Calculations on Mg on Sc's site in cubic Sc2O3 [Ia-3] (on the 24d site with 6 O neighbours at a mean 2.12 Å) with DD-RSH-CAM (remark: this charge state isn't settled) yield a dNN(Mg–O) at q = +3 of 2.02 angstrom and a displacement of Mg from the lattice site in charge state +3 of 0.21 angstrom.